First-principles data

[binary-encounter-Bethe (BEB) theory on Hartree-Fock orbitals with an ωB97M-V threshold] gaseous mmp, name: 1-methoxy-2-methyl-2-propoxyl radical (remark: not checked against measurements): total electron-impact ionization cross section at 70 eV = 15.1 Å², total electron-impact ionization cross section at 100 eV = 15.1 Å², total electron-impact ionization cross section at 200 eV = 12.4 Å², total electron-impact ionization cross section at 500 eV = 7.50 Å², total electron-impact ionization cross section at 1000 eV = 4.59 Å²
[DFT (r2SCAN)] interstitial oxygen impurity at the (111) twin plane of NiSi (MnP prototype), 0.88 solute atoms per nm²: shortest O-Si contact = 1.65 angstrom, shortest O-Ni contact = 1.99 angstrom, Bader charge of the O solute = -1.68 e, Δδn (normal expansion, relative to clean GB) = 0.11 angstrom